DFT-PBE run on TaSTe (F-43m, No. 216) finished: mean atomic volume = 25.0 Å3/atom
CHGNet 0.3.0 (machine-learned potential) run on InGaCdO4 (R3m, No. 160), lattice fixed to that of InGaZnO4 finished: lowest zone-centre optic mode frequency (negative when imaginary) = 43.88 cm⁻¹
PET-OMAD-S (machine-learned potential) run on LiAgS2 (Pnnm, No. 58) finished: E_form = -0.41 eV atom⁻¹
SCAN run on CuInBr4 (C2/m, No. 12) (remark: doubtful) finished: harmonic mean of the directional hole effective masses = 2.182 m_0
PET-MAD-S 1.6 (machine-learned potential) run on InGa2P2As (P3m1, No. 156), under 6 GPa (remark: without LO-TO splitting) finished: highest optical phonon frequency at Γ = 388 cm⁻¹
DFT-PBEsol run on TaNb4N5 (Amm2, No. 38), biaxial ε_∥ = +2.4%, (010) plane finished: mean atomic volume = 11.0 Å3/atom
AM05 run on Ir2PtNiSi4 (Pm, No. 6), biaxial ε_∥ = -2%, (100) plane finished: mean atomic volume = 13.4 Å3/atom
DFT-r2SCAN run on Zr3N4 (Fd-3m, No. 227) (remark: without LO-TO splitting) finished: highest optical phonon frequency at Γ = 785 cm⁻¹
PET-MAD-S 1.6 (machine-learned potential) run on Ge3SSeTe (Cm) finished: lowest zone-centre optic mode frequency (negative when imaginary) = 68.60 cm⁻¹
DFT-PBEsol run on zinc-blende AlP finished: harmonic mean of the directional hole effective masses = 0.344 m_0
DFT-PBE run on MnFe2Ni2 (I4mm, No. 107), +2% strain applied along the [001] axis finished: average lateral strain = -0.661 %
PET-OMAD-S (machine-learned potential) run on TaRuCoAl (P4mm, No. 99), (001) biaxial strain, ε_∥ = +1.5%, ε_⊥ = 0 finished: E_strained − E_unstrained = 9.571 meV/atom, avg. in-plane stress (+ = tension) = 7.230 GPa